Computed values

According to r2SCAN meta-GGA, Ta2TiO6 (space group P-1, no. 2) has an enthalpy of formation of -3.04 eV/atom. According to r2SCAN+rVV10, Bi2Sr5As (space group Pnma, no. 62) has an enthalpy of formation of -1.19 eV/atom. At the MS2 level, Heusler SnCuRh2 shows an enthalpy of formation of -0.38 eV/atom. According to r2SCAN+rVV10, PaOBr (space group P2/m, no. 10) has an enthalpy of formation of -2.66 eV/atom. According to MS2, SbAs (space group R3m) has an enthalpy of formation of -0.01 eV/atom. According to r2SCAN meta-GGA, UK2Rb3O6 (space group C2/m, no. 12) has an enthalpy of formation of -2.18 eV/atom. At the r2SCAN meta-GGA level, HgAg2HF6 (space group Pc, no. 7) shows an enthalpy of formation of -1.40 eV/atom.